crystal  space group  case  method  remark  result
α-quartz SiO2  P3221, No. 154  Mg_Si center, charge -1, spin 1/2, about C1 symmetry, nucleus: O with 1 Si at 1.65 Å and 1 Mg at 2.01 Å, with the most spin  DD-PBE0 on HSE06 geometries  HSE06, which gave the structure, may spread the hole too far  ¹⁷O A_iso -55.8 MHz; A_dip(¹⁷O) (A∥ = A_iso + 2A_dip) -133 MHz; CQ(¹⁷O) -15.3 MHz; ∫(ρ↑ − ρ↓) dV over the atom's Voronoi cell 0.897 electrons
monoclinic HfO2  P21/c, No. 14  N_i center, charge +2, spin 1/2, about C1 symmetry, nucleus: O with 1 N at 1.35 Å and 3 Hf at 2.21 to 2.43 Å, 1.35 Å from the atom with the most spin  HSE06 hybrid DFT  -  ¹⁷O A_iso -17.2 MHz; A_dip(¹⁷O) (A∥ = A_iso + 2A_dip) -26.4 MHz; CQ(¹⁷O) -11.5 MHz; asymmetry parameter of the electric-field-gradient (EFG) tensor 0.19; ∫(ρ↑ − ρ↓) dV over the atom's Voronoi cell 0.137 electrons; s-orbital spin population in the atom's PAW sphere 0.002 electrons
theta-Al2O3  C2/m  vacancy of O, charge -1, spin 1/2, on the O site with 3 Al at a mean 1.79 Å, about Cs symmetry, nucleus: O with 4 Al at 1.79 to 2.07 Å, 2.07 Å from the atom with the most spin, mean of 2 alike  HSE06 hybrid DFT  -  ¹⁷O A_iso -45.2 MHz; A_dip(¹⁷O) (A∥ = A_iso + 2A_dip) -3.40 MHz; CQ(¹⁷O) -1.16 MHz; asymmetry parameter of the electric-field-gradient (EFG) tensor 0.27; ∫(ρ↑ − ρ↓) dV over the atom's Voronoi cell 0.032 electrons; s-orbital spin population in the atom's PAW sphere 0.004 electrons